Calculated properties

jadeite (NaAlSi₂O₆), +1.5% (001) biaxial strain, out-of-plane dimension fixed / r2SCAN / mean electron effective mass 0.44 electron masses